First-principles data

Crystal, Method, Remark, Result
monolayer SnO stacked on monolayer WS2, r²SCAN+rVV10 with HSE06 band edges, this method failed a lab check: barrier for holes, valence-band offset (WS2 minus SnO) 0.324 eV
monolayer InSe stacked on monolayer GaSe, r²SCAN+rVV10 with HSE06 band edges, this method failed a lab check: barrier for holes, valence-band offset (GaSe minus InSe) 0.106 eV